TiGePTe$_{2}$ [#160], ultrathin sheet, 3 layers | DFT-LDA | density of states N(E) averaged over approximately E$_{F}$ ± 0.2 eV: 0.440 states/eV per atom